With r²SCAN, we obtain for ZrAu3 in Pmmn a mean phonon frequency (Zr) of 150 cm-1 and a mean phonon frequency (Au) of 89 cm-1.

Calculations on cubic langbeinite Cd2O12Rb2S3 with r²SCAN yield a mean phonon frequency (Rb) of 71 cm-1, a mean phonon frequency (Cd) of 123 cm-1, a mean phonon frequency (S) of 683 cm-1 and a mean phonon frequency (O) of 485 cm-1.

With r²SCAN, we obtain for SmZn12 in I4/mmm a mean phonon frequency (Sm) of 114 cm-1 and a mean phonon frequency (Zn) of 135 cm-1.

Calculations on CrLaO3 in R-3c with r2SCAN+U yield a mean phonon frequency (La) of 128 cm-1, a mean phonon frequency (Cr) of 330 cm-1 and a mean phonon frequency (O) of 411 cm-1.